With r²SCAN+rVV10, we obtain for the etch step (*Si)2SiF2 + H(g) → (*Si)SiHF2 + *Si• (H• breaking the Si-Si back bond; once the site has reacted with 1 F2) on Si(111):F with one F per top Si (1.15 nm² supercell) (remark: an adsorbed atom starts beneath the surface) an equilibrium length of the newly formed Si-H bond in the optimized product structure of 1.47 Å.